According to HSE, interstitial boron in 4H-silicon carbide (space group P6₃mc) (4H, q = +3) (remark: from a small supercell, whose images affect the defect strongly) has a distance from B to C (the nearest C) of 1.72 Å, a stretching force constant between B and C (the nearest C) of 3.0 eV/Å², a distance from B to C (the 2nd to 4th nearest C) of 1.75 Å, a stretching force constant between B and C (the 2nd to 4th nearest C) of 1.6 eV/Å², a distance from B to Si (the 6 nearest Si) of 2.30 Å and a stretching force constant between B and Si (the 6 nearest Si) of 5.7 eV/Å².